First-principles data

La4N3 (Pm-3m) by PBEsol -> formation energy -1.2 eV/atom
LiSrNi4P4 (P4/mmm, tetragonal) by r2SCAN -> formation energy -0.8 eV/atom
Ni3PS4 (I-42m), no spin by r2SCAN -> formation energy -0.3 eV/atom
ThPaW2B4 (Pmn2_1, orthorhombic) by r2SCAN -> formation energy -0.3 eV/atom
ordered Ba0.5Sr0.5NiP (P-3m1, trigonal) by r2SCAN -> formation energy -0.9 eV/atom
CdClF (P4/nmm) by r2SCAN -> formation energy -1.9 eV/atom
SrZnO2 (Pnma) by r2SCAN+rVV10 -> formation energy -2.4 eV/atom
PtCu3H (Pm-3m, cubic) by r2SCAN -> formation energy 0.0 eV/atom
Ba2TaSbO6 (R3, rhombohedral) by HSE06 -> formation energy -2.6 eV/atom
ordered Sr0.5Ca0.5Pd2 (F-43m, cubic) by r2SCAN -> formation energy -0.7 eV/atom
LaCo2B2C (I4/mmm, tetragonal) by r2SCAN -> formation energy -0.3 eV/atom
LiHfS2 (R-3m, rhombohedral) by r2SCAN+rVV10 -> formation energy -1.7 eV/atom